Simulation summary

Formula  Space group  System  Functional  Remark  Result
Hg2CdS3  Cc  Se_S center (site 3 of 3), 1 in 18  ωB97X  -  calculated widest gap near the Fermi level 5.446 eV; calculated gap between filled and empty levels 5.446 eV
InZnY2  P4/mmm  (110) surface plane, 10.1 Å film  EV93  -  work function 3.3 eV
TaMo2C  P63/mmc  (11-20) surface, 4.5 Å film  DFT (PBEsol)  -  surface energy 3.1 J/m²
ZnSc2  Pnma  -  DFT (PBEsol)  -  formation energy -0.3 eV per atom
Ba4PoI4  C2/m  -  N12  -  density of states within about 0.2 eV of the Fermi level 0.487 states/eV per atom
ordered Mg0.5Cd0.5S0.5Se0.5  P3m1  As_S center (site 3 of 3), 1 in 9  DFT (LDA)  doubtful: it includes the strain energy of another functional's geometry  substitution energy 3.3 eV
Ti3SiO8  Cm  neutral V_O center (site 3 of 8), 36-atom cell  PBEsol+DMFT  -  largest lasting moment of a d shell in the paramagnet 0.937 μB; largest instantaneous moment of a d shell 1.422 μB
SiBiTe3  P-31m  -  r²SCAN+rVV10  doubtful: it includes the strain energy of another functional's geometry  formation energy -0.2 eV per atom